Calculated properties

1. reaction CH₃OH* → CH₂OH* + H* on Ir(111) precovered with 1.9 hfac per nm², 1.61 nm² cell, hfac: hexafluoroacetylacetonate: rev-vdW-DF2 (remark: this method missed its lab check on clean surfaces' barriers; any barrier to entering the layer is left out) transition-state energy relative to the gas-phase reactant 0.03 eV
2. In-Ga-O in the amorphous phase (In:Ga at. ratio 2:1), O atom (bonded to 3 In and 1 Ga; 2.97 Å from the defect) at an O vacancy (charge +2; the missing O was bonded to 2 In and 1 Ga; nearest metals Ga at 2.0 Å, In at 2.0 Å, In at 2.5 Å, In at 3.4 Å and In at 3.4 Å): HSE06 on r2SCAN geometries (remark: such values missed their lab check; a learned potential made the glass) ¹⁷O quadrupole coupling constant (C_Q) 2.61 MHz
3. reaction HI* → H* + I* on Ru(0001) precovered with 1.3 dmbd per nm², 1.59 nm² cell, dmbd: 2,3-dimethylbutadiene: RPBE//rev-vdW-DF2 (remark: any barrier to entering the layer is left out) transition-state energy relative to the gas-phase reactant 0.25 eV
4. aqueous species Bi(HSO₄)(H₂O)₇²⁺, dodecahedral, singlet, ligand bound by 1 sulfuryl O, protonated at sulfuryl O; ligand, in any protonation state: sulfate: ωB97M-V/SMD//B3LYP-D4 with 12 explicit outer waters summed IAO partial charge of the outer waters 0.68 e
5. a shorted capacitor of tetragonal (P4mm) PbTiO3 (001) on SrO-ended SrRuO3(001) and under Pd(001), 17 cation planes thick, ending in TiO2, cubic perovskite SrRuO3 and fcc Pd strained to fit the film, abrupt single-domain model, at the bottom electrode: PBEsol with a finer k-mesh on r2SCAN+rVV10 geometries (remark: the same calculation in r2SCAN+rVV10 missed its lab check; sensitive to spin; a band edge is near the Fermi level in r2SCAN+rVV10, so carriers may spill into the film; carriers spilled into the film in r2SCAN+rVV10, so barriers and fields reflect a pinned band edge, not the interface; includes any change in the interface's bonding) ΔφBn on switching P from pointing toward the electrode to pointing away from it 1.37 eV
6. SiO₂(101) (α-cristobalite, single SiOH: 4.9 nm⁻²), O atom (in ClOV; bonded to V; accepting an H bond from O) of the adsorbed product of the step O-VOCl2* + H → O-VOCl* + HCl (earlier: VOCl3 binds at O-H and loses Cl as HCl), adsorption density 0.61 nm⁻²: PBEsol ΔSCF on r2SCAN+rVV10 geometries (remark: its lab check passed, but had no case like this; the product may have lower forms) O 1s core ionization energy (relative to the vacuum level of the surface with no adsorbate, calibrated using one experimental peak) 536.88 eV, O 1s CLS relative to the substrate component -1.06 eV
7. beta-gallium(III) oxide, oxygen-site vacancy complexed with a calcium substitutional on gallium, lowest-energy structure taken separately for each charge: DD-r2SCAN (remark: not checked against measurements) lowest eigenvalue of the elastic dipole tensor in charge state -1, with the Fermi level at the VBM (positive for lattice expansion) 4.3 eV, P2 (principal elastic dipole components ordered P1 ≤ P2 ≤ P3, positive = expansive), q = -1, EF = E_VBM 9.1 eV, maximum principal elastic dipole, charge -1, EF − E_VBM = 0 (positive for expansion) 9.5 eV
8. carbon interstitial near the interface of nitrided SiO₂ on polar 4H-SiC surfaces, 0.6 Å into the amorphous SiO2 from interface 2, the C face, (000-1), of 4H-SiC against nitrided SiO2, bonded to 1 C + 3 Si at charge +2, bonded to 1 C + 2 Si at charge -4: TASK (remark: one site in one model; a metastable level in HSE06; its depth differs with its charge; the same calculation in HSE06 missed its lab check) defect level (+2/+1) above EV of 4H-SiC 0.34 eV
9. alpha-quartz germania, yttrium substitutional on germanium complexed with a nitrogen substitutional on oxygen, charge 0, spin 1, about C1 symmetry, nucleus: O with 2 Ge at 1.73 to 1.74 Å, 2.78 Å from the atom with the most spin: r2SCAN on HSE06 geometries ¹⁷O quadrupole coupling constant -7.42 MHz, Voronoi atomic spin population ρ 0.018 electrons
10. intermediate complex in the gas-phase oxidative addition reaction of Ru(CO)₃ with GeH₄ yielding RuH(GeH₃)(CO)₃, singlet state, after bond formation but before bond cleavage: PW6B95-D3(BJ)//ωB97X-D3(BJ) (ωB97X-V for some structures) (remark: not checked against measurements) ΔH(298 K) relative to separated reactants -112.9 kJ mol⁻¹
11. LaCl3(10-10), reaction La* + 3 Cl* + CF3COOH(g) → La vacancy + LaCl2(CF3COO)(g) + HCl(g) at a top La atom (originally bonded to 8 Cl), 1.96 nm² cell: r2SCAN+rVV10 (remark: this method missed its lab check on which materials etch) total reaction energy per atom removed 4.68 eV
12. vanadium disilicide (P6₂22), free-standing 1.17 nm diameter [2-1-10] nanowire, 39 atoms/cell, cell formula V₁₃Si₂₆: PBEsol on rescaled r2SCAN geometries (remark: partly reconstructed from the ideal cut) maximum atomic magnetic moment 1.18 μ_B, algebraically smallest magnetic moment on any atom (largest moment defined as positive) -0.04 μ_B, net total of the atom-resolved magnetic moments (39-atom cell) 1.03 μ_B